Calculated properties

A surface Zr atom (bonded to 6 O, and to O of the adsorbate; 1.3 Å below the adsorbate-free surface's top heavy atom) beside intact adsorbed CF3COOH on bare m-ZrO2(-111) surface (coverage 0.75 per nm²) was studied in PBEsol ΔSCF on r2SCAN+rVV10 geometries (remark: its lab check passed, but had no case like this; its calibration, in a metal, may not carry over; at best metastable, as a reacted form is lower; a bond of the surface opens; less sure for a transition metal in a compound), where its Zr 3d5/2 binding energy (referenced to the vacuum level of the adsorbate-free surface, calibrated to one measured line) equals 186.54 eV.